## amorphous In-Ga-Zn-O (In:Ga:Zn = 4:1:1), Zn atom (with a share of the trapped electrons; neighbours O at 1.90, 2.03 and 2.15 Å; nearest metal Ga at 2.41 Å; 1.73 Å from the defect) at an O vacancy (charge 0; the missing O was bonded to 2 In, 1 Ga and 1 Zn; nearest metals Zn at 1.7 Å, Ga at 2.0 Å, In at 2.4 Å, In at 2.6 Å and Ga at 3.2 Å)
r2SCAN ΔSCF results
remark: not checked against measurements; a learned potential made the glass
ΔEB(Zn 2p) with respect to the pristine-film Zn average: 0.29 eV

## amorphous indium aluminum zinc oxide (In:Al:Zn = 3:1:2 in atomic ratio) with interstitial hydrogen, 154-atom supercell, sample 4, EF at the CBM, referenced to ½H2
HSE06 (relaxed in HSE06) results
remark: a learned potential made the glass; not checked against measurements; includes a lasting rearrangement of the glass
formation energy at the energetically preferred site for a hydroxyl beside a pair of trapped electrons, net charge -1: -0.06 eV

## HfO2 on Si(110) with an interfacial SiO2 layer, O atom (bonded to 1 H at 1.00 Å, 1 Si at 1.70 Å and 1 Hf at 2.26 Å; bonded to the added H; at the SiO2/HfO2 interface nearest the channel's lower face) at interstitial H (charge +1; 0.2 Å into the amorphous SiO2 from the SiO2/HfO2 interface nearest the channel's lower face) in a stack
HSE06 ΔSCF results
remark: atoms' shifts narrowly missed their lab check; one small model of the interface
O 1s BE shift vs. the mean BE inside defect-free a-SiO2 on the channel's top surface: 1.34 eV

## aqueous conversion of [In(C2H3N3)2(OH)(H2O)3]²⁺ (octahedral, singlet, ligand bound by 2 ring N, protonated at ring N ×2) to [In(C2H3N3)2(OH)(H2O)4]²⁺ (pentagonal bipyramidal, singlet, ligand bound by 2 ring N, protonated at ring N ×2), balanced by liquid water; ligand, in any protonation state: 1,2,4-triazole
ωB97M-V/SMD//B3LYP-D4 with no outer waters results
remark: not checked against measurements
standard Gibbs energy change at 25 °C: 3.6 kJ mol⁻¹

## oxidative addition reaction Ru(dmbd)(CO)2 + HBr → RuH(dmbd)Br(CO)2 in the gas phase, dmbd: 2,3-dimethylbutadiene
PBE0-D3(BJ)//ωB97X-D3(BJ) results
remark: the same calculation in ωB97M-V missed its lab check on transition metals' reaction enthalpies; the path may end in a higher isomer of the product
ΔrH(298 K): -98.8 kJ mol⁻¹

## bare α-Al2O3(1-102), etch step *OH + *OH → *O + H2O(g) (H2O forming from OH and a neighbouring OH; once the site has reacted with 2 HCl), 1.22 nm² cell
transition-state theory on RPBE//r2SCAN+rVV10 results
remark: not checked against measurements; the initial surface may have a lower form; the products lie above the transition state
decadic logarithm of the rate coefficient in s⁻¹ for passage over the barrier at 25 °C: -6.7
decadic logarithm of the rate coefficient in s⁻¹ for passage over the barrier at 250 °C: 2.0
decadic logarithm of the rate coefficient in s⁻¹ for passage over the barrier at 600 °C: 6.6

## the reactant complex of the gas-phase ligand exchange Cu(dmap)2 + Al(CH3)3 → Cu(dmap)(CH3) + Al(dmap)(CH3)2, doublet; dmap: 1-dimethylamino-2-propoxide
r2SCAN-D4//ωB97X-D3(BJ) results
remark: not checked against measurements
enthalpy change from the free reactants at 298 K: -146.7 kJ mol⁻¹

## Mg-doped monoclinic Hf0.5Zr0.5O2 (P21/c) with Mg on 6.25% of cation sites and charge-compensating vacancies on 3.12% of O sites, coherent with the (001) plane of the polar phase at +2% biaxial strain, in its own most stable orientation, one SQS supercell (Hf15Zr15Mg2O62)
PBEsol results
remark: not checked against measurements
energy difference from the polar Pca2_1 film, E − E_film(Pca2_1): -86.2 meV per formula unit

## O vacancy near the interface of SiO2 on a Si0.75Ge0.25(001) layer strained to the Si lattice, 5.7 Å into the amorphous SiO2 from interface 1, total charge 0, reaction: Si-Si + HCl → Si-Cl + H-Si
RPBE results
remark: one path at one site in one model; an end point may not be fully relaxed; may include a change elsewhere in the stack; more than one step, with one saddle converged; not checked against measurements
reverse energy barrier: 2.34 eV

## hydroxylated (0001) surface of wurtzite ZnO with 5.6 bridging OH groups per nm², In atom (in C10H14InO4; bonded to 4 O, and to 2 O of the surface) of the adsorbed product of the step O-H* + In(acac)3 → O-In(acac)2* + Hacac, at a coverage of 0.92/nm²
r2SCAN ΔSCF on r2SCAN+rVV10 geometries results
remark: not checked against measurements; the slab has an unscreened polarization field; the product may have lower forms
core-level In 3d5/2 binding-energy shift (relative to In bonded to 6 O in gaseous In(acac)3): -2.01 eV
initial-state part of the In 3d5/2 shift (relative to In bonded to 6 O in gaseous In(acac)3): -1.01 eV
final-state (screening) part of the In 3d5/2 shift (relative to In bonded to 6 O in gaseous In(acac)3): -1.00 eV

## B1 magnesium oxide, interstitial palladium diffusion, path: the lowest for long-range travel, charge +2
HSE06 results
remark: not checked against measurements
ΔP_min, lowest principal value of the transition-state elastic dipole tensor less the orientational average of the ground-state one (P > 0 for expansion): -9.3 eV
middle eigenvalue of ΔP = P_saddle − ⟨P_ground state⟩, with ⟨ ⟩ the average over orientations (positive for lattice expansion): -0.5 eV
maximum eigenvalue of the elastic dipole difference P_saddle − ⟨Pgs⟩, with ⟨ ⟩ the average over orientations (positive = expansive): 3.3 eV

## diamond cubic silicon, substitutional boron complexed with substitutional selenium, charge 0, spin 1/2, about Cs symmetry, nucleus: Si with 4 Si at 2.36 Å, 8.07 Å from the atom with the most spin, mean of 2 alike
HSE06 results
remark: probably depends on the cell's size
N↑ − N↓ in the atom's Voronoi cell: 0.005 electrons
s-orbital spin population in the atom's PAW sphere: 0.001 electrons
net p-electron spin within the atom's projector augmented-wave sphere: 0.001 electrons